CaV3(P2O7)2 in No. 14 by r²SCAN+U => mean Bader charge (Ca) 1.71 e, mean Bader charge (V) 1.59 e, mean Bader charge (P) 3.88 e, mean Bader charge (O) -1.57 e